Task: estimate the HSE06 hybrid DFT result for Ar at an interstitial site in diamond cubic Si (No. 227) (in the lowest-energy configuration along its migration path) (remark: a rival form or path lies close; the same calculation in r2SCAN missed its lab check).
Answer: relaxation volume (charge 0) 24.1 Å³

Task: estimate the ωB97M(2) with measured sublimation enthalpies result for the reaction Rh(EtCp)(chd)(g) + 9/4 CH3OH(g) → Rh(s) + 13/2 C2H4(g) + 9/4 CO(g) (chd: 1,3-cyclohexadiene) (remark: the same calculation in ωB97M-V missed its lab check).
Answer: reaction enthalpy at 298 K 4.24 eV

Q: What does r2SCAN meta-GGA give for an O atom (bonded to 2 In, 1 Ga and 1 Zn at 1.86 to 2.19 Å) in InGaZnO4 (amorphous, low density, 5.24 g/cm³) (pristine, quenched model 5) (remark: such values missed their lab check; a learned potential made the glass)?
A: The quadrupole coupling C_Q of ¹⁷O is 3.16 MHz and the field-gradient asymmetry η is 0.38.

Q: What does rev-vdW-DF2 give for AlHMe2 adsorbed on Ru(0001), with a quarter layer of O in hcp hollows (2×2) (coverage 0.99 per nm², reacted: split into AlCH4 (on O and Ru) and CH3 (on Ru), 1 Al-C bond opened) (remark: not checked against measurements; counts from the monomer, though the vapour can be largely dimers; other products may be lower)?
A: The reactive adsorption energy from the gas (negative if exothermic) is -2.87 eV.

Q: What does harmonic transition-state theory on RPBE//rev-vdW-DF2 give for CHNH* dissociation to HCN* + H* over ε-TaN(10-11) with N termination?
A: The log10 of the forward rate constant in s⁻¹ (200 °C) is 2.2, the log10 of the forward rate constant in s⁻¹ (300 °C) is 4.1, the log10 of the forward rate constant in s⁻¹ (400 °C) is 5.5 and the log10 of the backward rate constant in s⁻¹ (300 °C, per site at unit coverages) is 0.2.

Q: What does RPBE//rev-vdW-DF2 give for the elementary step BC* → C* + B* over Ir(211) (remark: not checked against measurements)?
A: The reaction energy (each species adsorbed separately) is -0.33 eV.

Task: estimate the r2SCAN meta-GGA result for Ni at an interstitial site in wurtzite AlN (zero net charge).
Answer: on-site force constant of Ni (softest direction) 11.4 eV/Å², on-site force constant of Ni (intermediate direction) 16.4 eV/Å² and on-site force constant of Ni (stiffest direction) 16.4 eV/Å²

Q: What does DFT (PBEsol) give for Mg2Hg (Pnma) (r2SCAN structure, axes b < a < c)?
A: The ballistic conductance per area (across the (001) plane) is 0.622 ×10¹⁵ S/m², the ballistic conductance per area (across the (100) plane) is 0.613 ×10¹⁵ S/m², the ballistic conductance per area (across the (010) plane) is 0.592 ×10¹⁵ S/m², the ballistic conductance per area (across the (110) plane) is 0.637 ×10¹⁵ S/m², the ballistic conductance per area (across the (101) plane) is 0.610 ×10¹⁵ S/m² and the ballistic conductance per area (across the (011) plane) is 0.617 ×10¹⁵ S/m².

Q: What does ωB97M-V//ωB97X-D3(BJ) give for loss of FCO⁺ from gaseous C2F5COF⁺ to leave neutral C2F5 (parent molecule: pentafluoropropionyl fluoride) (remark: not checked against measurements)?
A: The dissociation energy at 0 K is 1.03 eV.

Q: What does HSE06 hybrid DFT give for polar orthorhombic (Pca21) HfO2 (stress-free) (remark: not checked against measurements)?
A: The Hill bulk modulus is 222 GPa and the Hill shear modulus is 120 GPa.

Task: estimate the RPBE ΔSCF on r2SCAN+rVV10 geometries result for an O atom (bonded to S) of intact adsorbed SO2 on bare RuAl(110) (coverage 1.00 per nm²) (remark: its lab check passed, but had no case like this).
Answer: core-level O 1s binding energy (from the Fermi level, calibrated to one measured line) 529.94 eV

Task: estimate the PBEsol on HSE06 geometries result for N at an interstitial site in bixbyite In2O3 (No. 206) (charge +1, spin 1, about C1 symmetry, nucleus: In with 5 O at 2.08 to 2.20 Å and 1 N at 2.25 Å, 2.25 Å from the atom with the most spin).
Answer: quadrupole coupling eQVzz/h of ¹¹⁵In 155 MHz and net spin on the atom (in its Voronoi cell) 0.029 electrons

Q: What does r2SCAN + Boltzmann transport with a constant mean free path give for Chevrel-phase LuMo6Se8 (r2SCAN-relaxed structure) (remark: this method missed its lab check; the mean Hall coefficient's sign depends on the scattering that is assumed; the bands' parts of the mean Hall coefficient nearly cancel, so unequal scattering could change even its sign; so anisotropic that a polycrystal's value can lie far from the mean)?
A: The ordinary weak-field Hall coefficient at 295 K (negative if electron-like) (field along a) is 9.79 ×10⁻¹⁰ m³/C, the ordinary weak-field Hall coefficient at 295 K (negative if electron-like) (field along c) is -20.5 ×10⁻¹⁰ m³/C and the ordinary weak-field Hall coefficient at 295 K (negative if electron-like) (averaged over directions) is -0.309 ×10⁻¹⁰ m³/C.

Q: What does DLPNO-CCSD(T)/CBS//B3LYP-D4 plus ωB97M-V/SMD solvation give for the aqueous oxidation of the Si-Si bond of Si(SiH3)F2-SiH3 (a cluster model of silicon) by H2O2 with F⁻ (stepwise oxidation by 1 molar preassociated etchant with 3 added explicit waters) (remark: this method missed its lab check)?
A: The Gibbs energy barrier at 25 °C (largest rise from the reactants or any minimum reached first, even off the path) is 43.6 kJ/mol and the log10 of the Eyring rate per bond in s⁻¹ (25 °C, 1 mol/L of preassociated etchant) is 5.2.

Q: What does r2SCAN ΔSCF give for the H-Zr pair (H_{i}–Zr_{Al}) in alpha-Al2O3 (No. 167) (charge 0, atom: O with 3 Al at 1.85 to 1.95 Å and 1 Zr at 2.02 Å, 2.0 Å from the defect) (remark: such values missed their lab check)?
A: The core-level O 1s binding-energy shift (relative to the perfect crystal) is -0.06 eV, the initial-state part of the O 1s shift (relative to the perfect crystal) is 0.18 eV and the final-state (screening) part of the O 1s shift (relative to the perfect crystal) is -0.24 eV.

Task: estimate the rev-vdW-DF2 result for the elementary step C2H5* + * → CH3* + CH2* on Si-terminated NbSi2(10-12) (remark: the surface itself rearranges).
Answer: C-C distance in the transition state (breaking bond) 2.16 Å, magnitude of the transition state's imaginary frequency (rigid slab) 600 cm-1, net Bader charge on the adsorbate in the transition state -0.90 e and zero-point correction to the forward barrier -0.11 eV

Task: estimate the r2SCAN+rVV10 result for Cu6 cluster on Cu(111) (most stable structure located, not reacted with the substrate) (remark: this method missed its lab check).
Answer: binding energy per atom against isolated adatoms (positive if bound) 0.42 eV, energy to detach one atom as an isolated adatom 0.67 eV, energy per atom relative to the bulk metal 0.53 eV, binding energy per atom against free atoms (positive if bound) 3.61 eV, energy to split into adsorbed clusters of 4 and 2 atoms 1.07 eV and energy to split into adsorbed clusters of 3 and 3 atoms 1.17 eV

Task: estimate the HSE06 at r2SCAN's lattice result for C on Si's site next to Ga on Si's site in alpha-quartz SiO2 (P3221) (charge -1, C1 symmetry).
Answer: bond length C-O (the shortest at the defect) 1.327 Å

Q: What does HISS give for Ir substituting for Ga in wurtzite GaN (N↑ − N↓ equivalent to 0 μB at q = +2 and 1 μB at q = +1) (remark: this method missed its lab check)?
A: The transition level above valence band (+2/+1) is 1.56 eV and the transition level below conduction band (+2/+1) is 2.50 eV.

Q: What does RPBE give for Cu at the Σ17 (530)[001] symmetric tilt grain boundary in bcc Mo (one solute atom per 0.87 nm²) (remark: the same calculation in r2SCAN missed its lab check)?
A: The segregation energy from a substitutional site in bulk Mo (negative if bound) (most stable site) is -0.77 eV.

Q: What does PBEsol + Kubo-Greenwood give for non-crystalline WC (quenched from the liquid, stationary atoms) (remark: the same calculation in r2SCAN missed its lab check on glasses; some light atoms bonded to each other; a learned potential made the glass)?
A: The residual resistivity is 188 μΩ cm.

Q: What does r2SCAN meta-GGA give for a suspended 1.65 nm diameter [100]-oriented nanowire of Si2W (No. 139) (W17Si34 per period, 51 atoms in total) (remark: this method missed its lab check on elements' work functions; magnetic here, unlike the bulk, perhaps spuriously)?
A: The work function is 4.62 eV.

Task: estimate the r2SCAN-D4//ωB97X-D3(BJ) result for the gas-phase dissociative ionization e⁻ + TaEtCl2 → TaCl2 + C2H5⁺ + 2 e⁻ (remark: not checked against measurements; a ground state's spin is unsure).
Answer: thermochemical threshold energy at 0 K 11.03 eV

Task: estimate the scalar-relativistic PBE0 result for an isolated pair of neutral B and Ne atoms (lowest electronic state found, relative to the separate atoms) (remark: not checked against measurements).
Answer: interaction energy (0.25 Å apart) 793.2 eV, interaction energy (0.3 Å apart) 555.7 eV, interaction energy (0.35 Å apart) 409.1 eV, interaction energy (0.4 Å apart) 300.6 eV, interaction energy (0.45 Å apart) 220.2 eV and interaction energy (0.5 Å apart) 161.2 eV

Task: estimate the binary-encounter-Bethe (BEB) theory on Hartree-Fock orbitals with an ωB97M-V threshold result for gaseous SnMe(NMe2) (name: (dimethylamido)(methyl)tin) (remark: not checked against measurements).
Answer: total electron-impact ionization cross section at 10 eV 0.755 Å², total electron-impact ionization cross section at 12 eV 1.70 Å², total electron-impact ionization cross section at 15 eV 3.24 Å², total electron-impact ionization cross section at 20 eV 6.66 Å², total electron-impact ionization cross section at 30 eV 11.3 Å² and total electron-impact ionization cross section at 50 eV 14.7 Å²

Task: estimate the r2SCAN+rVV10 result for an extra Ni atom at an interstitial site inside free-standing monolayer GaSe (remark: such values missed their lab check).
Answer: transition level above valence band (-1/-2) 3.21 eV, transition level below conduction band (-1/-2) -0.62 eV and transition level relative to the vacuum level (-1/-2) -2.87 eV

Task: estimate the HSE06 hybrid DFT result for the H-P pair (H_{i}–P_{Si}) in 4H-CSi (at the h site of Si, total magnetic moment 1 μ_B for q = +1 and 0 μ_B for q = 0, metastable configuration for q = 0) (remark: one charge is never the lowest (negative U); such barriers missed their lab check, and real ones can be far lower).
Answer: Marcus capture barrier (electron capture at charge +1) 0.68 eV, classical capture barrier from the configuration-coordinate curves (hole capture at charge 0) 0.41 eV and Marcus capture barrier (hole capture at charge 0) 0.34 eV

Q: What does r2SCAN+rVV10 give for polar orthorhombic (Pca21) HfO2 with Zr on 75% of the cation sites, with the dopants filling adjacent cation planes in turn, normal to the polar phase's c axis (stress-free, Zr24Hf8O64 cell, uniform polarization reversal through the tetragonal structure)?
A: The mean travel of the anions relative to the cations is 0.575 Å and the effective charge of an anion over its travel is -1.96 e.

Task: estimate the B2GP-PLYP-D3(BJ)//ωB97X-D3(BJ) result for gaseous ScBr (name: scandium monobromide) (remark: not checked against measurements; a ground state's spin is unsure).
Answer: vertical ionization energy 6.50 eV, adiabatic ionization energy 6.46 eV, vertical electron affinity 1.14 eV and adiabatic electron affinity 1.21 eV

Q: What does HSE06 on r2SCAN geometries give for a Ga atom (neighbours O at 1.84, 1.85, 1.89 and 1.92 Å; nearest metal Zn at 3.03 Å; 4.39 Å from the defect) at an O vacancy (charge +1; the missing O was bonded to 1 In and 2 Ga; nearest metals Ga at 1.8 Å, Ga at 2.0 Å, In at 2.3 Å, Ga at 3.4 Å and Zn at 3.6 Å) in amorphous mixed oxide of indium, gallium and zinc in the atomic proportions 2:3:1 (remark: not checked against measurements; a learned potential made the glass; this method's Ga and In couplings were 30 to 70% too small in two measured radicals; the isotropic part lacks core polarization; this form is never the stable one in HSE06)?
A: The isotropic ⁶⁹Ga hyperfine coupling is 75.0 MHz, the principal ⁶⁹Ga hyperfine value (smallest in size) is 72.4 MHz, the principal ⁶⁹Ga hyperfine value (middle in size) is 72.6 MHz and the principal ⁶⁹Ga hyperfine value (largest in size) is 80.0 MHz.

Q: What does HSE06 on r2SCAN+rVV10 geometries give for tetragonal (P42/nmc) HfO2 with Al on 12.5% of the cation sites, Ge on 6.25% of the cation sites and compensating vacancies on 3.12% of the O sites (stress-free, one quasi-random Hf26Al4Ge2O62 cell) (remark: the same calculation in r2SCAN+rVV10 missed its lab check; the polar phase is strongly distorted; the tetragonal cell is distorted, and is tetragonal only on average)?
A: The energy relative to the polar Pca21 phase is -80.3 meV per formula unit.

Q: What does HSE06 on r2SCAN+rVV10 geometries give for rs-Al0.75Sc0.25N with 12.5 cation% Y (cell and ions relaxed to zero stress, single Al30Sc12Y6N48 SQS cell) (remark: not checked against measurements)?
A: The highest filled level relative to the wurtzite phase's (aligned at the anions) is 1.10 eV and the lowest empty level relative to the wurtzite phase's (aligned at the anions) is -1.14 eV.